Within DFT (r2SCAN), BaNb<sub>2</sub>O<sub>6</sub> [Pmma, #51] (+1.6% biaxial strain in the (010) plane, other dimensions held) (remark: doubtful) is found to have an orientationally averaged effective hole mass (harmonic average) of 2.309 m_0.
Within hybrid DFT (HSE06), BaSrRhH5 [Imm2] (-1.2% uniaxial strain along [100]) is found to have an orientationally averaged effective hole mass (harmonic average) of 1.982 m_0, a strain energy per atom of 0.449 meV/atom and an axial stress under uniaxial loading (tensile positive) of -0.646 GPa.